* Rh-site Zn at the [1-10] symmetric tilt Σ3 (111) grain boundary in CsCl-type RhAl, site of lowest segregation energy, one solute atom per 0.61 nm²: DFT-r2SCAN closest Zn-Rh separation at the solute atom 2.54 angstrom, closest Zn-Al separation at the solute atom 2.61 angstrom, V_Vor(Zn solute) 14.9 Å³